We ran PBE+D3 on zincblende indium arsenide (F4̄3m) and found that its zone-center TO phonon frequency is 209 1/cm. When InAs (F-43m) is measured, the zone-centre TO phonon is 27.1 meV (300 K).

We ran r²SCAN+rVV10 on cubic SrTiO3 (Pm-3m) (remark: the highest polar mode's) and found that its zone-center TO phonon frequency is 545 1/cm.